First-principles data

1. CaO<sub>11</sub>Ti<sub>5</sub> [Pnma]: HSE06 calculated direct band gap 4.59 eV, density 3.77 g/cm3, E<sub>hull</sub> (compound itself excluded from the hull) -1 meV atom⁻¹
2. W7Mo24Pt [Fm-3m], element: Pt: r²SCAN, initial state alone site-averaged Pt 4f7/2 BE (initial-state approximation) 71.77 eV, initial-state ΔE<sub>B</sub> of Pt 4f7/2 (max − min over sites) 0.00 eV
3. α-tristrontium phosphate [R-3m]: r²SCAN density 4.53 g/cm3, E<sub>hull</sub> (compound itself excluded from the hull) -48 meV atom⁻¹, cohesive energy of the solid 5.83 eV atom⁻¹; vs measured: density = 4.53 g/cm³ (trigonal)
4. ZrGa2 [Cmmm]: r²SCAN+rVV10 elongation of the crystal's equilibrium form 1.04, equilibrium crystal shape (ECS) flatness 1.17, ⟨γ⟩_Wulff 1.662 J m-2, formation energy of a 5 nm nanoparticle -0.402 eV atom⁻¹, sphericity Ψ of the equilibrium particle shape 0.93
5. Al<sub>3</sub>CaZn [I4mm]: r²SCAN enthalpy of formation -0.3 eV atom⁻¹
6. Pd6SnSb [P4/mmm]: r²SCAN atomic volume 16 Å3/atom
7. InO<sub>5</sub>V<sub>2</sub> [Cmcm]: r²SCAN+U incompressibility 174 GPa
8. Ir<sub>3</sub>K<sub>2</sub>O<sub>8</sub> [C2/m]: r²SCAN shear modulus G 29 GPa, Young's modulus E 76 GPa